Compound; Symmetry; Functional; Result; expt.
intermetallic MgAg₂Ga₂; #12; r²SCAN; "mean Bader charge (Mg) 1.56 e; mean Bader charge (Ag) -0.46 e; mean Bader charge (Ga) -0.32 e"; -
intermetallic Ca₂Zn₃Ga; #69; r²SCAN; states at the Fermi level 0.52 per eV per atom; -
PmMnO₃ (promethium manganese oxide); #62; r²SCAN+U; "other spins edge below the valence band top 1.75 eV; other spins edge above the conduction band bottom 2.02 eV"; -
intermetallic MoNi₉In₂; #123; r²SCAN; "interband ε2 (3 eV) 14; interband ε2 (5 eV) 7.3"; -
intermetallic La₂CuGa₁₀; #139; r²SCAN; "states at the Fermi level per eV per atom of its element (La 5d) 0.27; states at the Fermi level per eV per atom of its element (La 4f) 0.13; states at the Fermi level per eV per atom of its element (Cu 3d) 0.047; states at the Fermi level per eV per atom of its element (Ga 4s) 0.044; states at the Fermi level per eV per atom of its element (Ga 4p) 0.14"; -
intermetallic Y₂PdGa₆; #164; r²SCAN; "interband ε2 (0.5 eV) 80; interband ε2 (0.75 eV) 51; interband ε2 (1 eV) 44; interband ε2 (1.25 eV) 45; interband ε2 (1.5 eV) 33; interband ε2 (2 eV) 23"; -
Sb₂Se₃ (antimony triselenide); #43; GW (G0W0@HSE06); calculated band gap 0.6 eV; Sb2Se3 (phase not stated): band gap 1.2 eV (direct, approximate)
LaIrSb2; Cmmm; r²SCAN+rVV10; "colour CIELAB (L*) 74; colour CIELAB (a*) 0.00; colour CIELAB (b*) 2; colour CIELAB (C*) 2"; -
CsNaOsO₄ (cesium sodium osmium oxide); #82; r²SCAN; "field gradient Vzz (Cs) -2.99 ×10²¹ V/m²; field gradient's asymmetry (Cs) 0.00; quadrupole coupling size (Cs) 0.248 MHz; highest NQR line (Cs) 0.053 MHz; field gradient Vzz (Na) -0.049 ×10²¹ V/m²; field gradient's asymmetry (Na) 0.00"; -
intermetallic Mg₃CuGa₃; #12; r²SCAN; volume 18 Å³ per atom; -
intermetallic Li₂IrIn; #216; r²SCAN; "unscreened plasma energy of free electrons 6.14 eV; lowest plasmon 5.60 eV; plasmonic quality −ε1/ε2 at 633 nm 0.89; sunlight absorbed by an opaque piece 31 %; daylight through a 10 nm film 32 %; mean interband ε2 from 800 to 2500 nm 30"; -
Sr₂PdGa₃Ge₄ (strontium palladium gallium germanide); #115; r²SCAN; volume 21 Å³ per atom; -
K₃CeTh₂Se₆ (potassium cerium thorium selenide); #12; r²SCAN+rVV10; states at Fermi level with spin-orbit coupling 0.70 per eV per atom; -
C₁₄H₁₃ClHgN₄O₃; #9; r²SCAN+rVV10; "field gradient Vzz (Cl) 23.5 ×10²¹ V/m²; field gradient's asymmetry (Cl) 0.03; quadrupole coupling size (Cl) 46.4 MHz; highest NQR line (Cl) 23.2 MHz"; -
C₃H₉F₅OSiTe; #14; r²SCAN+rVV10; "field gradient Vzz (Si) 8.98 ×10²¹ V/m²; field gradient's asymmetry (Si) 0.03; field gradient Vzz (O) 14.8 ×10²¹ V/m²; field gradient's asymmetry (O) 0.37; quadrupole coupling size (O) 9.15 MHz; highest NQR line (O) 2.68 MHz"; -
intermetallic Zr₃Tc; #71; r²SCAN; mean interband ε2 from 800 to 2500 nm 35; -